Calculated properties

| Formula | Symmetry | Case | experimental value | Method | Theoretical energy band gap [eV] |
|---|---|---|---|---|---|
| Mg2SeTe | R-3m | (11-20) surface, 10.0 Å film | - | HSE06 | 1.17 |
| AlS | C2/m | - | - | TASK | 2.07 |
| PtPd4 | I4/m, no. 87 | - | - | r²SCAN | 0.00 |
| IrPt2B2 | C2/m | - | - | vdW-DF | 0.00 |
| CuAu2Te4 | C2/m, no. 12 | - | - | BEEF-vdW | 0.00 |
| InAlS3 | Cmc21, no. 36 | two-dimensional (2D) nanosheet, 3 layers thick | - | rVV10 | 1.67 |
| CaBi | P4/mmm, no. 123 | (110) surface, d_slab = 13.1 Å | - | HSE06 | 0.00 |
| ordered Cs0.5Li0.5Cl | P4/nmm, no. 129 | - | - | PBEsol | 5.17 |
| rock salt zinc oxide | Fm-3m, no. 225 | - | ZnO (phase not stated): band gap 3.37 eV (bulk literature value) | LAK | 1.79 |
| Mg3Pd2Ag3 | P-62m | (10-10) surface, 18.8 Å film | - | HSE06 | 0.00 |
| Ba2Au2Sn | Immm | (100) surface, 4.8 Å film | - | HSEsol | 0.36 |
| Pb5S3SeTe | Imm2 | (100) surface, 8.5 Å film | - | GAM | 0.67 |
| Ti4AuZnC2 | P-6m2, no. 187 | - | - | HSE06 | 0.00 |
| Mn4Co8PbSb3 | Pm-3m | - | - | PBEsol+DMFT | 0.00 |
| alpha-tellurium dioxide | - | - | optical gap 3.5 eV | AM05 | 2.86 |
| NbV7W6 | Pm, no. 6 | - | - | r²SCAN | 0.00 |